At the HSE06 hybrid DFT level, PZT 75/25 in R3m shows an energy of formation of -2.49 eV per atom.
In experiments on Li2O2 (P63/mmc), the density is 2.31 g/cm³. At the r2SCAN meta-GGA level, lithium peroxide in Pbca shows a density of 2.18 g/cm³ and a cohesive energy of 3.67 eV/atom.